freestanding HfO2 membrane with (101) faces and 8 cation layers, derived from the polar oIII polymorph (Pca2_1), polar axis c, with 5 H2O taken up on each face per 36 Å² cell / r2SCAN+rVV10 (remark: not checked against measurements; it may have no barrier to the lower form; only metastable) / average bond length d_avg of O coordinated to 3 metal atoms at the surface with negative polarization charge: 2.09 Å / Bader charge averaged over O atoms bound to 3 cations on the face with negative polarization charge: -1.31 e / mean bond distance to the cation for 1-coordinate OH on the negatively polarised face: 2.08 Å / average Bader charge of OH coordinated to 1 cation on the negatively polarized surface: -0.67 e / avg. OH–cation bond length (CN 2, negative polar face): 2.14 Å / average net Bader charge of 2-fold cation-coordinated OH at the negative polar surface: -0.68 e
wurtzite AlN with Er on 41.7% of the cation sites, stress-free, one quasi-random Al28Er20N48 cell, single domain / HSE06 hybrid DFT (remark: not checked against measurements) / piezoelectric tensor element e33: 2.22 C m⁻² / piezoelectric tensor element e31: -0.73 C m⁻² / piezoelectric tensor element e15: -0.33 C m⁻² / effective piezoelectric stress coefficient e31,f of a clamped film: -2.11 C m⁻²